Calculated properties

Bi4AuPd (001) surface (P2_1/c), 10.2 Å slab by r2SCAN+SOC (remark: doubtful: it includes the strain energy of another functional's geometry) -> γ_surf 0.36 J m⁻²
GaCu2PtSc4 (R-3m) by PET-OMAD-S (machine-learned potential) -> E_form -0.65 eV/atom
LaBaS2F (100) surface (P4/nmm), 4.2 Å slab by PBEsol+D3(BJ) -> theoretical electronic band gap 1.94 eV
Sn3Si4C3 (Cm) by PET-MAD-S 1.6 (machine-learned potential) -> E_form 0.39 eV/atom